First-principles data

- rhombohedral CsCu2BiCl6 [R-3]: DFT-r2SCAN minimum optical phonon frequency ω_min at the Γ point (imaginary modes negative) 23.17 cm-1, mean high-frequency relative permittivity 3.291, isotropically averaged refractive index n(λ → ∞) 1.814, optical anisotropy Δn (ne − no) -0.308